Relaxed structures from a DFT study of Co substituting for Si at the (211) twin boundary in C11b WSi2

They can include metastable forms and reference structures, such as a clean host or a free molecule. Learned potentials proposed many of the starting structures, and made any amorphous part.

A periodic cell (CoSi107W54), relaxed in r2SCAN with the first 27 atoms held:
162
Lattice="9.3358 3.9674 0 -2.8725 7.9348 0 0 0 25.8618" pbc="T T T"
W 0.801 2.884 0
Si 3.208 4.11 0
Si 0.976 5.38 0
Si 8.158 5.38 0
W 2.955 6.852 0
Si -1.82 8.077 0
Si 5.362 8.077 0
Si 3.13 9.347 0
W 5.109 10.819 0
Si 2.856 1.69 1.214
Si 5.011 5.657 1.214
Si 7.165 9.625 1.214
W 5.042 3.079 1.57
W 0.015 7.047 1.57
W 7.197 7.046 1.57
Si 0.013 4.447 1.991
Si 7.195 4.447 1.991
Si 2.168 8.414 1.991
Si 0.013 4.447 23.871
Si 7.195 4.447 23.871
Si 2.168 8.414 23.871
W 5.042 3.079 24.292
W 0.015 7.047 24.292
W 7.197 7.046 24.292
Si 2.856 1.69 24.648
Si 5.011 5.657 24.648
Si 7.165 9.625 24.648
Si 0.037 1.905 2.451
Si 2.19 5.873 2.453
Si 4.344 9.84 2.452
W 2.145 3.313 2.96
W 4.299 7.28 2.961
W 6.454 11.248 2.959
Si 4.287 4.709 3.432
Si -0.738 8.677 3.429
Si 6.442 8.676 3.428
Si 4.317 2.174 3.87
Si -0.709 6.141 3.867
Si 6.471 6.14 3.868
W -0.716 3.568 4.342
W 6.465 3.567 4.346
W 1.439 7.537 4.346
Si 1.434 4.985 4.85
Si 8.614 4.984 4.846
Si 3.586 8.952 4.852
Si 1.448 2.44 5.277
Si 3.6 6.408 5.28
Si 5.755 10.374 5.274
W 3.597 3.837 5.777
W -1.43 7.804 5.771
W 5.75 7.802 5.771
Si -1.434 5.235 6.24
Si 5.744 5.232 6.245
Si 0.72 9.203 6.251
Si 5.747 2.696 6.72
Si 0.725 6.669 6.715
Si 7.908 6.663 6.705
W 0.719 4.097 7.163
W 7.9 4.094 7.162
W 2.875 8.064 7.174
Si 0.72 1.526 7.674
Si 2.868 5.498 7.678
Si 5.029 9.46 7.671
Si 2.875 2.942 8.116
Si -2.14 6.917 8.101
Si 5.039 6.908 8.103
W 5.029 4.354 8.613
W 0.006 8.331 8.595
W 7.188 8.326 8.583
Si -0.01 5.766 9.08
Si 7.184 5.752 9.073
Si 2.149 9.728 9.116
Si 0.048 3.218 9.518
Si 7.21 3.221 9.519
Si 2.179 7.213 9.552
W 0.017 0.648 9.961
W 2.16 4.628 9.967
W 4.344 8.579 9.971
Si 4.276 6.021 10.502
Si 6.469 9.993 10.489
Si 2.125 2.066 10.613
Si 6.486 7.437 10.938
Si 4.166 3.46 10.951
Si -0.699 7.481 10.969
W -0.717 4.846 11.362
W 6.483 4.842 11.385
W 1.417 8.832 11.431
Si -0.679 2.276 11.703
Si 1.445 6.258 11.712
Si 3.756 10.184 11.735
W 1.315 1.093 12.931
Co 4.991 3.055 12.931
Si 1.186 3.774 12.931
Si 8.373 3.839 12.931
W 3.466 5.144 12.931
Si -1.663 6.531 12.931
Si 5.507 6.52 12.932
Si 3.32 7.758 12.93
W 5.731 8.991 12.931
Si 1.445 6.258 14.15
Si 3.756 10.184 14.127
Si -0.679 2.276 14.159
W 1.417 8.832 14.431
W -0.717 4.846 14.5
W 6.484 4.841 14.478
Si 4.166 3.46 14.911
Si 6.486 7.437 14.924
Si -0.699 7.481 14.893
Si 2.125 2.067 15.249
Si 4.276 6.021 15.36
Si 6.469 9.993 15.373
W 0.017 0.648 15.901
W 2.16 4.628 15.895
W 4.344 8.579 15.892
Si 0.048 3.217 16.345
Si 7.21 3.221 16.343
Si 2.179 7.213 16.311
Si 2.149 9.728 16.746
Si -0.01 5.766 16.782
Si 7.184 5.752 16.789
W 5.029 4.354 17.249
W 0.006 8.331 17.267
W 7.189 8.326 17.279
Si 2.875 2.942 17.746
Si -2.14 6.917 17.761
Si 5.039 6.908 17.759
Si 0.72 1.526 18.188
Si 2.868 5.498 18.184
Si 5.029 9.46 18.192
W 0.719 4.097 18.699
W 7.9 4.094 18.701
W 2.876 8.063 18.688
Si 5.747 2.696 19.142
Si 0.725 6.668 19.147
Si 7.908 6.663 19.157
Si -1.434 5.235 19.622
Si 5.744 5.231 19.617
Si 0.72 9.203 19.611
W 3.597 3.837 20.085
W -1.43 7.804 20.091
W 5.75 7.802 20.091
Si 1.448 2.44 20.585
Si 3.6 6.408 20.582
Si 5.755 10.374 20.588
Si 1.434 4.985 21.012
Si 8.615 4.984 21.016
Si 3.586 8.952 21.01
W -0.716 3.569 21.52
W 6.465 3.567 21.517
W 1.439 7.537 21.516
Si 4.317 2.174 21.992
Si -0.709 6.141 21.995
Si 6.471 6.14 21.994
Si 4.287 4.709 22.43
Si -0.738 8.677 22.432
Si 6.442 8.676 22.433
W 2.145 3.313 22.901
W 4.299 7.28 22.901
W 6.454 11.248 22.903
Si 0.037 1.905 23.411
Si 2.191 5.872 23.409
Si 4.344 9.839 23.41

A periodic cell (CoSi107W54), relaxed in r2SCAN with the first 27 atoms held:
162
Lattice="9.3358 3.9674 0 -2.8725 7.9348 0 0 0 25.8618" pbc="T T T"
W 0.801 2.884 0
Si 3.208 4.11 0
Si 0.976 5.38 0
Si 8.158 5.38 0
W 2.955 6.852 0
Si -1.82 8.077 0
Si 5.362 8.077 0
Si 3.13 9.347 0
W 5.109 10.819 0
Si 2.856 1.69 1.214
Si 5.011 5.657 1.214
Si 7.165 9.625 1.214
W 5.042 3.079 1.57
W 0.015 7.047 1.57
W 7.197 7.046 1.57
Si 0.013 4.447 1.991
Si 7.195 4.447 1.991
Si 2.168 8.414 1.991
Si 0.013 4.447 23.871
Si 7.195 4.447 23.871
Si 2.168 8.414 23.871
W 5.042 3.079 24.292
W 0.015 7.047 24.292
W 7.197 7.046 24.292
Si 2.856 1.69 24.648
Si 5.011 5.657 24.648
Si 7.165 9.625 24.648
Si 0.04 1.903 2.449
Si 4.347 9.837 2.448
Si 2.191 5.87 2.452
W 2.148 3.311 2.956
W 4.303 7.278 2.954
W 6.457 11.245 2.952
Si 4.29 4.706 3.428
Si -0.733 8.675 3.43
Si 6.447 8.674 3.426
Si 4.321 2.168 3.868
Si -0.704 6.137 3.867
Si 6.477 6.135 3.863
W -0.709 3.562 4.337
W 6.472 3.561 4.337
W 1.443 7.53 4.339
Si 1.439 4.978 4.849
Si 8.625 4.976 4.841
Si 3.591 8.944 4.843
Si 1.454 2.435 5.279
Si 3.607 6.399 5.273
Si 5.766 10.367 5.269
W 3.606 3.83 5.762
W -1.427 7.796 5.76
W 5.761 7.794 5.758
Si -1.423 5.229 6.244
Si 5.756 5.226 6.236
Si 0.72 9.194 6.256
Si 5.759 2.688 6.699
Si 0.733 6.646 6.712
Si 7.924 6.646 6.689
W 0.726 4.091 7.168
W 7.914 4.083 7.15
W 2.889 8.05 7.158
Si 5.035 9.451 7.644
Si 0.73 1.522 7.677
Si 2.873 5.484 7.674
Si 2.891 2.931 8.105
Si -2.087 6.926 8.11
Si 5.049 6.898 8.089
W 0.035 8.33 8.545
W 5.051 4.359 8.583
W 7.197 8.296 8.56
Si 7.217 5.744 9.083
Si 2.16 9.713 9.063
Si -0.013 5.784 9.17
Si 0.059 3.221 9.543
Si 7.199 3.218 9.508
Si 2.141 7.185 9.523
W 4.333 8.571 9.948
W -0.006 0.629 9.964
W 2.208 4.582 9.972
Si 6.421 9.923 10.263
Si 2.15 1.929 10.478
Si 4.294 6.017 10.479
Si 4.323 3.465 10.928
Si 6.476 7.452 10.954
W -0.738 4.808 11.423
W 6.469 4.843 11.382
W 1.486 8.821 11.395
Si -0.698 2.279 11.704
Si 1.508 6.228 11.683
Si 3.617 10.191 11.696
Si -1.977 6.926 12.052
Si 3.351 2.564 12.907
Si 1.158 3.829 12.922
W 3.561 5.038 12.934
Si 5.504 6.543 12.929
Si 3.321 7.798 12.923
W 5.644 9.053 12.941
W 1.3 1.228 13.001
Co -0.042 7.067 12.961
Si 8.235 3.843 13.079
Si 1.593 6.212 14.114
Si -0.721 2.328 14.167
Si 3.594 10.207 14.166
W -0.759 4.88 14.457
W 6.429 4.869 14.524
W 1.432 8.82 14.481
Si 4.3 3.486 14.923
Si 6.46 7.498 14.901
Si -0.84 7.446 14.967
Si 6.423 10.014 15.297
Si 2.107 2.082 15.376
Si 4.283 6.044 15.389
W -0.014 0.668 15.896
W 2.177 4.63 15.91
W 4.312 8.597 15.905
Si 0.008 3.263 16.327
Si 2.166 7.201 16.347
Si 7.202 3.229 16.363
Si -0.012 5.769 16.767
Si 7.157 5.779 16.796
Si 2.14 9.728 16.798
W 5.019 4.37 17.286
W -0.012 8.335 17.263
W 7.173 8.344 17.275
Si 2.873 2.953 17.772
Si -2.166 6.922 17.761
Si 5.028 6.929 17.771
Si 0.701 1.538 18.195
Si 2.862 5.505 18.203
Si 5.015 9.47 18.199
W 0.71 4.104 18.697
W 7.889 4.106 18.706
W 2.862 8.072 18.706
Si 5.742 2.705 19.164
Si 0.712 6.671 19.154
Si 7.897 6.676 19.159
Si -1.444 5.243 19.62
Si 5.736 5.243 19.63
Si 0.709 9.207 19.629
W 3.587 3.842 20.099
W -1.437 7.811 20.092
W 5.743 7.811 20.097
Si 1.438 2.447 20.59
Si 3.594 6.413 20.595
Si 5.749 10.381 20.593
Si 1.426 4.989 21.019
Si 8.609 4.99 21.02
Si 3.581 8.957 21.022
W -0.721 3.574 21.52
W 6.46 3.573 21.523
W 1.433 7.54 21.521
Si 4.313 2.177 21.999
Si -0.715 6.145 21.997
Si 6.468 6.145 21.999
Si 4.284 4.712 22.438
Si -0.744 8.68 22.435
Si 6.439 8.68 22.437
W 2.142 3.315 22.905
W 4.298 7.283 22.906
W 6.451 11.25 22.904
Si 0.035 1.907 23.414
Si 2.188 5.874 23.414
Si 4.344 9.842 23.415

A periodic cell (CoSi107W54, net moment 2.4 μB), relaxed in r2SCAN with the first 27 atoms held:
162
Lattice="9.3358 3.9674 0 -2.8725 7.9348 0 0 0 25.8618" pbc="T T T"
W 0.801 2.884 0
Si 3.208 4.11 0
Si 0.976 5.38 0
Si 8.158 5.38 0
W 2.955 6.852 0
Si -1.82 8.077 0
Si 5.362 8.077 0
Si 3.13 9.347 0
W 5.109 10.819 0
Si 2.856 1.69 1.214
Si 5.011 5.657 1.214
Si 7.165 9.625 1.214
W 5.042 3.079 1.57
W 0.015 7.047 1.57
W 7.197 7.046 1.57
Si 0.013 4.447 1.991
Si 7.195 4.447 1.991
Si 2.168 8.414 1.991
Si 0.013 4.447 23.871
Si 7.195 4.447 23.871
Si 2.168 8.414 23.871
W 5.042 3.079 24.292
W 0.015 7.047 24.292
W 7.197 7.046 24.292
Si 2.856 1.69 24.648
Si 5.011 5.657 24.648
Si 7.165 9.625 24.648
Si 0.035 1.905 2.449
Si 2.191 5.872 2.447
Si 4.345 9.84 2.448
W 2.144 3.313 2.956
W 4.299 7.28 2.956
W 6.453 11.248 2.957
Si 4.287 4.71 3.426
Si -0.74 8.677 3.426
Si 6.442 8.676 3.427
Si 4.317 2.174 3.864
Si -0.711 6.14 3.864
Si 6.471 6.141 3.865
W -0.717 3.568 4.341
W 6.465 3.568 4.34
W 1.438 7.536 4.34
Si 1.433 4.983 4.842
Si 8.613 4.984 4.845
Si 3.588 8.952 4.843
Si 1.446 2.439 5.27
Si 3.602 6.407 5.269
Si 5.754 10.375 5.273
W 3.595 3.837 5.764
W -1.432 7.802 5.765
W 5.751 7.803 5.769
Si -1.438 5.234 6.24
Si 5.745 5.235 6.24
Si 0.717 9.203 6.234
Si 5.75 2.7 6.705
Si 0.725 6.664 6.698
Si 7.903 6.664 6.706
W 0.716 4.096 7.16
W 7.9 4.096 7.164
W 2.875 8.065 7.161
Si 0.712 1.527 7.664
Si 2.874 5.494 7.667
Si 5.025 9.462 7.667
Si 2.882 2.952 8.097
Si -2.146 6.914 8.096
Si 5.038 6.911 8.104
W 5.033 4.361 8.582
W -0.002 8.329 8.572
W 7.183 8.329 8.595
Si 0.002 5.761 9.07
Si 7.17 5.755 9.088
Si 2.149 9.731 9.061
Si 0.028 3.224 9.511
Si 7.203 3.22 9.528
Si 2.182 7.189 9.503
W 0.014 0.65 9.968
W 2.168 4.624 9.965
W 4.323 8.575 9.975
Si 2.121 2.062 10.483
Si 4.27 6.033 10.532
Si 6.436 9.993 10.496
Si 4.304 3.474 10.948
Si -0.714 7.454 10.933
Si 6.479 7.451 10.981
W 1.384 8.834 11.319
W 6.451 4.846 11.382
W -0.698 4.859 11.362
Si -0.686 2.267 11.714
Si 1.54 6.285 11.722
Si 3.606 10.158 11.727
W 1.341 1.087 12.931
Si 3.329 2.536 12.932
Si 1.133 3.836 12.93
Si 8.275 3.778 12.931
W 3.488 4.975 12.931
Si -1.642 6.537 12.931
Si 5.35 6.58 12.931
Co 3.286 7.912 12.929
W 5.77 9.057 12.931
Si -0.686 2.266 14.148
Si 1.539 6.284 14.141
Si 3.605 10.156 14.135
W 6.45 4.845 14.48
W -0.698 4.857 14.5
W 1.384 8.833 14.543
Si 4.304 3.473 14.915
Si -0.714 7.453 14.93
Si 6.479 7.45 14.882
Si 4.27 6.032 15.331
Si 2.121 2.062 15.38
Si 6.436 9.992 15.366
W 0.014 0.649 15.894
W 2.168 4.623 15.898
W 4.323 8.574 15.888
Si 7.203 3.219 16.334
Si 0.028 3.223 16.351
Si 2.182 7.188 16.359
Si 0.002 5.76 16.791
Si 7.17 5.755 16.774
Si 2.149 9.73 16.801
W 5.033 4.361 17.28
W -0.002 8.329 17.29
W 7.182 8.328 17.267
Si 2.881 2.951 17.765
Si -2.146 6.913 17.766
Si 5.038 6.91 17.758
Si 0.711 1.526 18.198
Si 2.874 5.493 18.196
Si 5.025 9.461 18.195
W 0.717 4.095 18.703
W 7.9 4.095 18.698
W 2.875 8.064 18.702
Si 5.75 2.7 19.157
Si 0.725 6.664 19.164
Si 7.903 6.663 19.156
Si -1.438 5.233 19.622
Si 5.745 5.234 19.622
Si 0.717 9.202 19.628
W 3.595 3.837 20.098
W -1.432 7.802 20.096
W 5.751 7.803 20.093
Si 1.446 2.439 20.591
Si 3.602 6.407 20.593
Si 5.754 10.375 20.589
Si 1.433 4.983 21.02
Si 8.613 4.984 21.017
Si 3.588 8.952 21.019
W -0.716 3.568 21.521
W 6.465 3.568 21.522
W 1.439 7.536 21.522
Si 4.317 2.174 21.998
Si -0.711 6.14 21.998
Si 6.471 6.141 21.997
Si 4.288 4.71 22.435
Si -0.74 8.677 22.436
Si 6.442 8.676 22.434
W 2.144 3.312 22.906
W 4.299 7.28 22.906
W 6.453 11.247 22.904
Si 0.036 1.905 23.413
Si 2.191 5.872 23.414
Si 4.345 9.84 23.414

A periodic cell (CoSi107W54, net moment 2.2 μB), relaxed in r2SCAN with the first 27 atoms held:
162
Lattice="9.3358 3.9674 0 -2.8725 7.9348 0 0 0 25.8618" pbc="T T T"
W 0.801 2.884 0
Si 3.208 4.11 0
Si 0.976 5.38 0
Si 8.158 5.38 0
W 2.955 6.852 0
Si -1.82 8.077 0
Si 5.362 8.077 0
Si 3.13 9.347 0
W 5.109 10.819 0
Si 2.856 1.69 1.214
Si 5.011 5.657 1.214
Si 7.165 9.625 1.214
W 5.042 3.079 1.57
W 0.015 7.047 1.57
W 7.197 7.046 1.57
Si 0.013 4.447 1.991
Si 7.195 4.447 1.991
Si 2.168 8.414 1.991
Si 0.013 4.447 23.871
Si 7.195 4.447 23.871
Si 2.168 8.414 23.871
W 5.042 3.079 24.292
W 0.015 7.047 24.292
W 7.197 7.046 24.292
Si 2.856 1.69 24.648
Si 5.011 5.657 24.648
Si 7.165 9.625 24.648
Si 0.031 1.902 2.449
Si 2.185 5.87 2.45
Si 4.338 9.837 2.452
W 2.137 3.31 2.955
W 4.292 7.277 2.957
W 6.446 11.244 2.956
Si 4.279 4.707 3.427
Si -0.747 8.674 3.427
Si 6.433 8.673 3.426
Si 4.307 2.17 3.865
Si -0.719 6.137 3.864
Si 6.461 6.137 3.864
W -0.727 3.564 4.338
W 6.454 3.563 4.34
W 1.427 7.531 4.34
Si 1.419 4.98 4.845
Si 8.601 4.978 4.843
Si 3.57 8.945 4.852
Si 1.432 2.433 5.271
Si 3.583 6.4 5.273
Si 5.739 10.367 5.271
W 3.577 3.83 5.764
W -1.449 7.796 5.761
W 5.731 7.796 5.764
Si -1.455 5.228 6.236
Si 5.725 5.229 6.237
Si 0.699 9.195 6.239
Si 5.727 2.69 6.703
Si 0.704 6.655 6.71
Si 7.884 6.656 6.697
W 0.693 4.086 7.155
W 7.878 4.086 7.157
W 2.849 8.053 7.167
Si 0.693 1.514 7.662
Si 2.844 5.491 7.67
Si 4.996 9.449 7.663
Si 2.854 2.942 8.11
Si -2.163 6.903 8.098
Si 5.001 6.904 8.103
W 5.008 4.355 8.576
W -0.029 8.315 8.577
W 7.15 8.317 8.569
Si -0.015 5.741 9.102
Si 7.152 5.745 9.067
Si 2.121 9.711 9.062
Si -0.007 3.206 9.498
Si 7.175 3.212 9.506
Si 2.107 7.153 9.603
W 2.15 4.578 9.942
W -0.014 0.63 9.969
W 4.284 8.571 9.984
Si 2.089 2.052 10.485
Si 4.208 6.009 10.514
Si 6.405 9.985 10.47
Si 4.278 3.477 10.938
Si 6.408 7.44 10.928
Si -0.669 7.423 10.958
W -0.834 4.793 11.344
W 6.422 4.846 11.353
W 1.395 8.868 11.35
Si -0.728 2.263 11.697
Si 3.587 10.207 11.712
Co 1.283 6.12 11.884
Si 3.149 7.663 12.743
Si 1.151 3.881 12.846
W 1.339 1.096 12.933
Si 3.332 2.557 12.949
Si 8.29 3.826 12.869
W 3.585 5.022 12.948
Si -1.692 6.525 12.923
Si 5.488 6.538 12.938
W 5.66 9.034 12.929
Si -0.641 2.297 14.142
Si 1.526 6.255 14.123
Si 3.651 10.193 14.148
W -0.676 4.869 14.476
W 6.5 4.863 14.488
W 1.468 8.83 14.502
Si 4.347 3.494 14.91
Si -0.689 7.465 14.902
Si 6.491 7.471 14.903
Si 2.161 2.064 15.37
Si 4.303 6.035 15.361
Si 6.463 10.005 15.361
W 0.051 0.664 15.894
W 2.201 4.627 15.9
W 4.36 8.598 15.91
Si 0.062 3.236 16.343
Si 7.243 3.233 16.343
Si 2.215 7.198 16.34
Si 0.031 5.771 16.781
Si 7.209 5.768 16.78
Si 2.182 9.735 16.789
W 5.061 4.372 17.269
W 0.033 8.339 17.272
W 7.217 8.341 17.262
Si 2.909 2.958 17.762
Si -2.118 6.925 17.76
Si 5.065 6.922 17.766
Si 0.74 1.535 18.192
Si 2.895 5.502 18.195
Si 5.049 9.471 18.195
W 0.74 4.104 18.7
W 7.922 4.104 18.701
W 2.896 8.07 18.703
Si 5.772 2.705 19.158
Si 0.746 6.672 19.158
Si 7.927 6.672 19.156
Si -1.417 5.241 19.621
Si 5.765 5.24 19.623
Si 0.738 9.208 19.623
W 3.615 3.842 20.094
W -1.413 7.809 20.092
W 5.77 7.81 20.092
Si 1.462 2.446 20.589
Si 3.617 6.413 20.59
Si 5.771 10.381 20.589
Si 1.447 4.989 21.018
Si 8.629 4.989 21.018
Si 3.602 8.956 21.018
W -0.704 3.573 21.521
W 6.478 3.572 21.521
W 1.45 7.54 21.522
Si 4.327 2.177 21.997
Si -0.7 6.145 21.996
Si 6.482 6.144 21.997
Si 4.296 4.713 22.434
Si -0.731 8.68 22.434
Si 6.451 8.68 22.435
W 2.152 3.316 22.905
W 4.307 7.283 22.905
W 6.462 11.251 22.905
Si 0.042 1.907 23.414
Si 2.196 5.874 23.415
Si 4.351 9.842 23.415

A periodic cell (CoSi107W54, net moment 2.3 μB), relaxed in r2SCAN with the first 27 atoms held:
162
Lattice="9.3358 3.9674 0 -2.8725 7.9348 0 0 0 25.8618" pbc="T T T"
W 0.801 2.884 0
Si 3.208 4.11 0
Si 0.976 5.38 0
Si 8.158 5.38 0
W 2.955 6.852 0
Si -1.82 8.077 0
Si 5.362 8.077 0
Si 3.13 9.347 0
W 5.109 10.819 0
Si 2.856 1.69 1.214
Si 5.011 5.657 1.214
Si 7.165 9.625 1.214
W 5.042 3.079 1.57
W 0.015 7.047 1.57
W 7.197 7.046 1.57
Si 0.013 4.447 1.991
Si 7.195 4.447 1.991
Si 2.168 8.414 1.991
Si 0.013 4.447 23.871
Si 7.195 4.447 23.871
Si 2.168 8.414 23.871
W 5.042 3.079 24.292
W 0.015 7.047 24.292
W 7.197 7.046 24.292
Si 2.856 1.69 24.648
Si 5.011 5.657 24.648
Si 7.165 9.625 24.648
Si 0.04 1.905 2.448
Si 2.194 5.872 2.448
Si 4.348 9.839 2.447
W 2.149 3.314 2.953
W 4.303 7.281 2.952
W 6.457 11.249 2.95
Si 4.29 4.708 3.433
Si -0.735 8.678 3.429
Si 6.446 8.678 3.426
Si 4.321 2.173 3.865
Si -0.704 6.141 3.866
Si 6.477 6.14 3.864
W -0.71 3.568 4.334
W 6.472 3.567 4.336
W 1.444 7.537 4.336
Si 1.441 4.983 4.84
Si 8.624 4.984 4.842
Si 3.594 8.953 4.841
Si 1.456 2.439 5.277
Si 3.607 6.406 5.27
Si 5.764 10.373 5.269
W 3.603 3.835 5.767
W -1.427 7.801 5.756
W 5.762 7.802 5.761
Si -1.425 5.234 6.236
Si 5.755 5.232 6.232
Si 0.724 9.21 6.242
Si 5.753 2.695 6.703
Si 0.732 6.664 6.707
Si 7.92 6.661 6.702
W 0.727 4.093 7.147
W 2.891 8.064 7.148
W 7.908 4.094 7.151
Si 0.745 1.52 7.68
Si 2.88 5.489 7.652
Si 5.037 9.458 7.66
Si -2.132 6.914 8.096
Si 5.046 6.914 8.088
Si 2.854 2.918 8.201
W 0.031 8.296 8.543
W 5.046 4.365 8.579
W 7.2 8.323 8.586
Si -0.002 5.765 9.076
Si 7.189 5.76 9.071
Si 2.138 9.717 9.067
Si 0.114 3.199 9.504
Si 7.214 3.217 9.504
Si 2.197 7.186 9.498
W -0.023 0.62 9.954
W 2.185 4.661 9.957
W 4.339 8.581 9.964
Si 4.294 6.025 10.485
Si 6.444 9.991 10.473
Co 2.091 2.133 10.731
Si 4.268 3.468 10.896
Si 6.479 7.449 10.939
Si -0.727 7.567 10.917
W 6.451 4.841 11.364
W -0.716 4.851 11.358
W 1.492 8.792 11.375
Si -0.629 2.273 11.684
Si 1.464 6.254 11.706
Si 3.626 10.203 11.701
Si 3.292 2.545 12.861
Si 8.288 3.811 12.922
Si -1.682 6.522 12.9
Si 5.49 6.518 12.911
Si 3.265 7.781 12.94
W 5.67 9.011 12.939
W 1.315 1.059 13.007
Si 1.109 3.833 12.955
W 3.508 5.052 12.958
Si -0.711 2.262 14.149
Si 1.456 6.255 14.148
Si 3.604 10.206 14.139
W -0.735 4.854 14.501
W 6.446 4.851 14.497
W 1.406 8.828 14.509
Si 4.276 3.481 14.898
Si -0.742 7.448 14.924
Si 6.445 7.452 14.914
Si 2.114 2.058 15.381
Si 4.268 6.024 15.369
Si 6.421 9.995 15.371
W 0 0.651 15.911
W 2.157 4.623 15.896
W 4.312 8.586 15.889
Si 0.016 3.222 16.354
Si 7.195 3.222 16.351
Si 2.168 7.194 16.355
Si -0.013 5.758 16.793
Si 7.168 5.758 16.792
Si 2.138 9.728 16.79
W 5.02 4.363 17.272
W -0.008 8.33 17.282
W 7.173 8.33 17.274
Si 2.873 2.95 17.769
Si -2.155 6.914 17.771
Si 5.026 6.916 17.768
Si 0.705 1.527 18.205
Si 2.859 5.494 18.199
Si 5.013 9.46 18.198
W 0.709 4.096 18.705
W 7.889 4.095 18.705
W 2.864 8.064 18.703
Si 5.742 2.698 19.163
Si 0.716 6.665 19.165
Si 7.897 6.665 19.164
Si -1.444 5.234 19.628
Si 5.736 5.234 19.625
Si 0.71 9.202 19.628
W 3.59 3.836 20.096
W -1.438 7.803 20.098
W 5.744 7.803 20.095
Si 1.44 2.44 20.595
Si 3.595 6.407 20.593
Si 5.748 10.374 20.593
Si 1.428 4.984 21.022
Si 8.608 4.984 21.021
Si 3.582 8.951 21.021
W -0.721 3.568 21.523
W 6.46 3.568 21.523
W 1.434 7.536 21.522
Si 4.313 2.174 22
Si -0.714 6.141 22
Si 6.467 6.141 21.999
Si 4.284 4.709 22.437
Si -0.743 8.676 22.438
Si 6.438 8.676 22.437
W 2.142 3.313 22.905
W 4.297 7.28 22.905
W 6.451 11.247 22.905
Si 0.035 1.905 23.416
Si 2.189 5.872 23.416
Si 4.344 9.84 23.416

A periodic cell (CoSi107W54, net moment 2.1 μB), relaxed in r2SCAN with the first 27 atoms held:
162
Lattice="9.3358 3.9674 0 -2.8725 7.9348 0 0 0 25.8618" pbc="T T T"
W 0.801 2.884 0
Si 3.208 4.11 0
Si 0.976 5.38 0
Si 8.158 5.38 0
W 2.955 6.852 0
Si -1.82 8.077 0
Si 5.362 8.077 0
Si 3.13 9.347 0
W 5.109 10.819 0
Si 2.856 1.69 1.214
Si 5.011 5.657 1.214
Si 7.165 9.625 1.214
W 5.042 3.079 1.57
W 0.015 7.047 1.57
W 7.197 7.046 1.57
Si 0.013 4.447 1.991
Si 7.195 4.447 1.991
Si 2.168 8.414 1.991
Si 0.013 4.447 23.871
Si 7.195 4.447 23.871
Si 2.168 8.414 23.871
W 5.042 3.079 24.292
W 0.015 7.047 24.292
W 7.197 7.046 24.292
Si 2.856 1.69 24.648
Si 5.011 5.657 24.648
Si 7.165 9.625 24.648
Si 0.036 1.904 2.45
Si 2.188 5.871 2.453
Si 4.343 9.839 2.45
W 2.142 3.313 2.953
W 4.298 7.279 2.952
W 6.452 11.247 2.952
Si 4.285 4.708 3.429
Si -0.74 8.676 3.427
Si 6.439 8.676 3.427
Si 4.312 2.174 3.87
Si -0.711 6.139 3.868
Si 6.468 6.138 3.866
W -0.72 3.566 4.335
W 6.464 3.568 4.335
W 1.434 7.534 4.334
Si 8.611 4.982 4.843
Si 3.585 8.951 4.838
Si 1.428 4.986 4.851
Si 1.443 2.437 5.271
Si 3.594 6.398 5.277
Si 5.752 10.371 5.27
W 3.588 3.834 5.766
W -1.438 7.799 5.758
W 5.748 7.799 5.761
Si -1.438 5.234 6.24
Si 5.733 5.231 6.244
Si 0.714 9.199 6.24
Si 5.74 2.686 6.708
Si 0.728 6.667 6.736
Si 7.893 6.66 6.698
W 0.702 4.088 7.149
W 2.879 8.067 7.119
W 7.894 4.092 7.155
Si 0.702 1.521 7.66
Si 2.838 5.504 7.733
Si 5.016 9.457 7.658
Si 2.879 2.936 8.095
Si -2.142 6.905 8.095
Si 5 6.911 8.109
W 5.029 4.34 8.584
W -0.049 8.34 8.57
W 7.176 8.323 8.578
Si 0.093 5.79 9.1
Si 7.158 5.751 9.064
Si 2.125 9.64 9.104
Si 0.004 3.216 9.492
Si 7.192 3.211 9.499
Co 2.226 7.159 9.482
W -0.008 0.638 9.978
W 2.159 4.516 9.997
W 4.35 8.604 9.981
Si 4.183 6.029 10.444
Si 2.108 2.035 10.484
Si 6.436 9.991 10.462
Si 4.297 3.466 10.948
Si -0.711 7.449 10.931
Si 6.445 7.448 10.931
W -0.755 4.84 11.353
W 6.43 4.851 11.357
W 1.392 8.847 11.422
Si 1.533 6.309 11.554
Si -0.712 2.274 11.699
Si 3.598 10.208 11.704
Si 1.125 3.851 12.826
W 1.347 1.077 12.942
Si 8.289 3.826 12.879
Si -1.687 6.519 12.916
Si 5.481 6.524 12.918
Si 3.245 7.788 12.909
W 5.659 9.022 12.929
Si 3.322 2.561 12.956
W 3.515 5.049 12.956
Si -0.665 2.278 14.14
Si 1.49 6.234 14.114
Si 3.629 10.209 14.145
W -0.698 4.859 14.482
W 6.472 4.857 14.494
W 1.444 8.82 14.513
Si 4.315 3.492 14.923
Si -0.713 7.454 14.908
Si 6.47 7.458 14.903
Si 2.134 2.064 15.373
Si 4.289 6.03 15.37
Si 6.448 9.996 15.362
W 0.029 0.656 15.895
W 2.184 4.626 15.905
W 4.339 8.59 15.893
Si 0.044 3.229 16.344
Si 7.224 3.227 16.348
Si 2.193 7.189 16.347
Si 0.012 5.762 16.785
Si 7.192 5.762 16.784
Si 2.165 9.727 16.794
W 5.046 4.367 17.274
W 0.014 8.334 17.273
W 7.199 8.335 17.265
Si 2.892 2.952 17.767
Si -2.134 6.918 17.765
Si 5.048 6.919 17.766
Si 0.723 1.529 18.195
Si 2.88 5.497 18.198
Si 5.034 9.463 18.195
W 0.725 4.098 18.702
W 7.909 4.098 18.701
W 2.882 8.065 18.702
Si 5.76 2.7 19.161
Si 0.733 6.667 19.16
Si 7.914 6.668 19.159
Si -1.428 5.236 19.623
Si 5.753 5.236 19.625
Si 0.725 9.203 19.625
W 3.604 3.838 20.095
W -1.423 7.805 20.093
W 5.759 7.806 20.092
Si 1.452 2.442 20.591
Si 3.607 6.409 20.592
Si 5.762 10.377 20.591
Si 1.439 4.985 21.019
Si 8.62 4.986 21.019
Si 3.594 8.953 21.02
W -0.712 3.57 21.521
W 6.47 3.57 21.522
W 1.443 7.537 21.521
Si 4.321 2.175 21.998
Si -0.706 6.142 21.997
Si 6.476 6.142 21.998
Si 4.291 4.71 22.436
Si -0.736 8.678 22.436
Si 6.446 8.678 22.436
W 2.148 3.314 22.904
W 4.303 7.281 22.904
W 6.457 11.249 22.904
Si 0.039 1.906 23.416
Si 2.194 5.873 23.416
Si 4.348 9.841 23.416
